First-principles data

Tm2O2Se (space group P-3m1)
functional: HSE06 hybrid DFT
largest spin moment on one atom: 1.977 μB

Zn3PbTe4 (space group P-43m)
functional: HSE06 hybrid DFT
formation energy: -0.43 eV/atom

Sc5Sb4S (space group I4/mmm)
functional: HSEsol
volume: 23.1 Å³/atom

Hf3Mo2C3N2 (space group I4/mmm)
functional: DFT (PBEsol)
bulk modulus: 287 GPa

Ta6WSi (space group Pm-3)
functional: r2SCAN meta-GGA
density of states within about 0.2 eV of the Fermi level: 0.716 states/eV per atom
shear modulus (Hill average): 91.69 GPa
Young's modulus (Hill average): 240.6 GPa
elastic constant C11: 350.4 GPa
elastic constant C12: 144.6 GPa
elastic constant C44: 84.88 GPa

MgAg2Mn2O6 (space group R-3)
functional: HSE06 hybrid DFT
calculated band gap: 2.65 eV

ScTiMn4 (space group F-43m), two-up, two-down spin sequence
functional: DFT (PBEsol)
volume: 12.8 Å³/atom

Ta8Ge (space group I4/mmm)
functional: PET-OMat-S (machine-learned potential)
elastic constant C44: 72.60 GPa
Poisson's ratio (Hill average): 0.377
longitudinal speed of sound in a polycrystal: 3.950 km/s
transverse speed of sound in a polycrystal: 1.754 km/s
elastic Debye temperature: 225.0 K